polar Pca2₁ phase of Hf0.5Zr0.5O2 with 6.25 cat.% Ti, (111) film, -1% epitaxial strain, one Hf15Zr15Ti2O64 SQS supercell by r2SCAN+rVV10 → average transverse effective charge Z*T of Ti 5.21 e, average transverse effective charge Z*T of Hf 5.27 e, average transverse effective charge Z*T of Zr 5.35 e, average transverse effective charge Z*T of O -2.65 e